First-principles data

CsPd2In9 (P6/mmm)
functional: r2SCAN+rVV10
formation enthalpy: -0.33 eV/atom